Q: What does r2SCAN give for interstitial As in Ca2ScO3 [Immm]?
A: The ΔV on adding one As atom is 50.0 Å^3 and the ΔM_tot of the cell on adding one As atom is 0.00 μB.

Task: estimate the r2SCAN result for an interstitial As atom in Hf3C2O [C2/m, #12] (remark: with one O atom pushed out of its site).
Answer: ΔV on adding one As atom 25.8 Å^3

Task: estimate the r2SCAN result for an interstitial As atom in Co2AlSi2 [P-3m1, #164] (remark: with one Al atom pushed out of its site).
Answer: ΔV on adding one As atom 10.2 Å^3